VS3O9 (Cc) by r2SCAN+U shifted to the HSE06 gap -> n at 589 nm 0.53
RbKBiF6 (P-31c) by DFT (r2SCAN) -> electron effective mass m* 14.00 m0
AuLa2Ca (P4mm), Mössbauer signal from 197Au nuclei by DFT (r2SCAN) -> ΔE_Q(Au) -0.95 mm/s, main component V_zz of the EFG tensor at Au -8.92 ×10²¹ V/m², η_Q(Au) 0.00
NiNbTe5 (Cmcm) by r2SCAN+SOC (remark: The undoped crystal's own electrons and holes change the coefficient by 10 μV/K or more up to 10²¹ per cm³ at 300 K, up to 10²¹ at 600 K and up to 10²¹ at 900 K, and the second set's often at heavier doping and lower temperature too. Those values, of which some even have their sign reversed, hang on the overlap, and on giving electrons and holes the same relaxation time. r2SCAN can close a real gap. HSE06 gives these bands no gap) -> Seebeck coefficient S (undoped, DOS scattering, 300 K) 2 μV/K
MoLiCs2Br6 (Fm-3m) by r2SCAN+SOC -> magnetocrystalline anisotropy constant -0.0025 MJ/m³, magnetocrystalline anisotropy energy -0.0048 meV per magnetic atom
Sr7Y6F31 (R3) by DFT (r2SCAN) -> atomic volume 13.4 A^3/atom
AuCu2 (I4/mmm) by DFT (r2SCAN) -> magnitude of the Au quadrupole coupling constant 101 MHz, highest nuclear quadrupole resonance frequency of gold 50.4 MHz
MgSnB2O6 (R-3), Sb_Sn center, in the growth that favours it most by r2SCAN with HSE06 band edges -> formation energy with the Fermi level at midgap -0.01 eV
Ca2ScAlS5 (Cmc21) by DFT (r2SCAN) -> rms displacement of Al along the a axis at 298 K 0.081 Å, √⟨u_b²⟩ of Al at 298 K 0.100 Å, u_rms of Al along c at 298 K 0.092 Å, rms displacement of S along the a axis at 298 K 0.088 Å, √⟨u_b²⟩ of S at 298 K 0.097 Å, u_rms of S along c at 298 K 0.097 Å
4H-SiC (P63mc), P on C's site, site 2a at 0 0 0.19 by r2SCAN with HSE06 band edges (remark: further charges may be stable) -> (+/0) level relative to the valence band maximum 3.09 eV [expt.: SiC (4H, P63mc): defect level below the conduction band 60 meV (for P, donor, hexagonal site)]
Bi4AuRh (C2/c), Mössbauer signal from 197Au nuclei by r2SCAN+rVV10 -> ΔE_Q(Au) -1.92 mm/s, main component V_zz of the EFG tensor at Au -16.2 ×10²¹ V/m², η_Q(Au) 0.88
C24H12B2N4S4 (P-1) by r2SCAN+rVV10 shifted to the HSE06 gap -> n at 589 nm 2.47
Bi2Mg2Ca (P-3m1) by r2SCAN+rVV10 and r2SCAN -> hole-polaron mass m_pol 0.23 m0
Zr5C4 (R-3m) by DFT (r2SCAN) -> E_hull 49 meV/atom, DOS(E_F) 0.27 per eV per atom, unenhanced Sommerfeld coefficient γ 5.67 mJ/(mol K²)
TiN (001)–Zr-terminated CaZrO3 (010) (orthorhombic perovskite type) interface by r2SCAN+rVV10 (remark: this method failed a lab check: a work of adhesion's change between two substrates) -> θ_c 66 degrees
Ba2BO3Br (P-3m1), Be_B center, in the growth that favours it most by r2SCAN with HSE06 band edges (remark: further charges may be stable) -> formation energy with the Fermi level at midgap -0.12 eV
AuSr2Te (Cmcm) by r2SCAN+rVV10 -> main component V_zz of the EFG tensor at Au 11.1 ×10²¹ V/m², η_Q(Au) 0.88, magnitude of the Au quadrupole coupling constant 146 MHz, highest nuclear quadrupole resonance frequency of gold 82.0 MHz
NbTiO4 (I-4m2) by r2SCAN+U -> main component V_zz of the EFG tensor at Ti 7.93 ×10²¹ V/m², η_Q(Ti) 0.00, magnitude of the Ti quadrupole coupling constant 47.4 MHz, highest nuclear quadrupole resonance frequency of titanium 10.2 MHz, main component V_zz of the EFG tensor at Nb -4.21 ×10²¹ V/m², η_Q(Nb) 0.00
Ti8GeSb2 (C2/m) by DFT (r2SCAN) -> θ_CW -115 K
NiMn2Te4 (C2/m) by r2SCAN+SOC -> magnetocrystalline anisotropy energy 0.25 meV per magnetic atom
erbium pyrogermanate (Er2Ge2O7), O_i center by r2SCAN with HSE06 band edges (remark: further charges may be stable) -> no-phonon line energy for electron trapping by the defect in charge state 0 3.01 eV
IrFe14Cr (Cmmm) by r2SCAN+SOC -> orbital moment μ_L of Ir for b-axis magnetisation 0.071 μ_B, Ir orbital moment for magnetization along the c axis 0.074 μ_B
In5Au2Ba (C2/m) by DFT (r2SCAN) -> magnitude of the Au quadrupole coupling constant 76.3 MHz, highest nuclear quadrupole resonance frequency of gold 42.0 MHz
Sr2O(CN2) (R-3m), Cl on O's site, in the growth that favours it most by r2SCAN with HSE06 band edges (remark: further charges may be stable) -> formation energy with the Fermi level at midgap -0.13 eV